First-principles data

When H-decorated O vacancy near the interface of amorphous HfO<sub>2</sub> on amorphous Al<sub>2</sub>O<sub>3</sub> (0.1 Å deep in a-Al<sub>2</sub>O<sub>3</sub>, measured from interface 1) is calculated with r2SCAN meta-GGA (remark: one site in one model; shallow levels aren't counted; the passivant doesn't stay bonded at the defect; the defect moves or rebonds away from this site; its depth differs with its charge), the most stable charge state when E<sub>F</sub> lies at the CBM of a-HfO<sub>2</sub> is -1 e.